DFT results

| crystal | space group | method | remark | result |
|---|---|---|---|---|
| NbCeBa2N4 | P4/nmm | DFT (r2SCAN) | - | maximum magnetic moment on an individual atom 0.47 μB; spontaneous magnetization 0.00 T; absolute value of the spin polarization at EF 0.00 %; ferromagnetic stabilization energy relative to the lowest competing magnetic order -9 meV per magnetic atom |
| CrRuB8 | P21/c | DFT (r2SCAN) | - | maximum magnetic moment on an individual atom 0.89 μB; spontaneous magnetization 0.00 T; absolute value of the spin polarization at EF 0.00 %; ferromagnetic stabilization energy relative to the lowest competing magnetic order -15 meV per magnetic atom |
| EuBaO2 | R-3m | DFT (r2SCAN) | the magnetic order is undecided | maximum magnetic moment on an individual atom 6.56 μB; spontaneous magnetization 0.00 T; absolute value of the spin polarization at EF 0.00 %; ferromagnetic stabilization energy relative to the lowest competing magnetic order -1 meV per magnetic atom |
| Sn2V2Ti7C8 | P-3m1 | DFT (r2SCAN) | the magnetic order is undecided | maximum magnetic moment on an individual atom 0.55 μB; spontaneous magnetization 0.00 T; absolute value of the spin polarization at EF 0.00 %; ferromagnetic stabilization energy relative to the lowest competing magnetic order -1 meV per magnetic atom |
| MoZr3Si4O16 | Pmm2 | DFT (r2SCAN) | - | maximum magnetic moment on an individual atom 1.20 μB; spontaneous magnetization 0.00 T; ferromagnetic stabilization energy relative to the lowest competing magnetic order -3 meV per magnetic atom |
| La8FeGa3V4O24 | P-1 | hybrid DFT (HSE06) | - | maximum magnetic moment on an individual atom 4.01 μB; spontaneous magnetization 0.07 T; ferromagnetic stabilization energy relative to the lowest competing magnetic order -16 meV per magnetic atom |
| V7Ba8O22 | C2/m | r2SCAN+U | the magnetic order is undecided | maximum magnetic moment on an individual atom 1.52 μB; spontaneous magnetization 0.15 T; ferromagnetic stabilization energy relative to the lowest competing magnetic order 1 meV per magnetic atom |
| Nb9Ta3Cu13O36 | P1 | DFT (r2SCAN) | the magnetic order is undecided | maximum magnetic moment on an individual atom 0.09 μB; spontaneous magnetization 0.00 T; absolute value of the spin polarization at EF 7 %; ferromagnetic stabilization energy relative to the lowest competing magnetic order 12 meV per magnetic atom |